Computed values

* Ba₃Y (Cmmm): MS1 volume 53.2 Å³/atom
* Sr3Sc2O6 (I4/mmm), on the lattice of Sr3Al2O6: DFT-PBEsol computed smallest direct gap 2.483 eV